First-principles data

Within scalar-relativistic r2SCAN, an isolated system of one neutral aluminum atom and one neutral sulfur atom (lowest electronic state found, unrestricted calculation) (remark: spin-contaminated, so the true ground state's may differ) is found to have a Nα − Nβ at R = 0.3 Å of 1.
Within DFT-r2SCAN, the 11 O atoms (those within 4 Å of the defect) at an O vacancy (charge 0; the missing O was bonded to 1 In and 2 Zn; nearest metals In at 1.7 Å, Zn at 1.7 Å, Zn at 2.6 Å, In at 3.5 Å and In at 3.6 Å) in amorphous In-Zn oxide (In:Zn = 5:1) (remark: not checked against measurements; a learned potential made the glass) is found to have an average initial-state O 1s core-level binding energy shift relative to the same atoms in the defect-free structure of 0.00 eV.
Within optB88-vdW//rev-vdW-DF2, the elementary step SiH₂Cl₂* + * → SiHCl₂* + H* on tetragonal WSi₂(112) with Si termination (remark: not checked against measurements) is found to have a reaction energy at infinite separation of the adsorbed species of -1.23 eV.
Within DFT-r2SCAN, a Ga atom (bonded to 5 O at 1.89 to 2.14 Å) in amorphous ternary oxide containing indium and gallium in a mole ratio of 1 to 5 (sample 2, generated by quenching, no defect introduced) (remark: such values missed their lab check; a learned potential made the glass) is found to have a ⁷¹Ga C_Q of -20.4 MHz and an EFG asymmetry parameter η of 0.42.